At the PET-OMAD-S (machine-learned potential) level, CaLi$_{2}$Ga (space group Fm$\bar{3}$m) shows a bulk modulus of 30 GPa.